Simulation summary

At the LAK on r2SCAN geometries level, a Ga atom (bonded to 4 O; 3.08 Å from the defect) at an O vacancy holding two H (charge +2; as one H on metal and a hydroxyl; the missing O was bonded to 3 Ga; nearest metals Ga at 1.9 Å, Ga at 2.0 Å, Ga at 2.1 Å, Zn at 3.0 Å and Ga at 3.1 Å) in Ga-Zn-O in the amorphous phase (Ga:Zn at. ratio 5:1) (remark: such values missed their lab check; a learned potential made the glass) shows a C_Q(⁷¹Ga) of 17.1 MHz.
According to HSE06 on r2SCAN geometries, a Ga atom (bonded to 4 O at 1.80 to 1.94 Å) in Ga-Zn-O in the amorphous phase (Ga:Zn at. ratio 2:1) (defect-free, quenched sample 6) (remark: such values missed their lab check; a learned potential made the glass) has a C_Q(⁷¹Ga) of 21.8 MHz.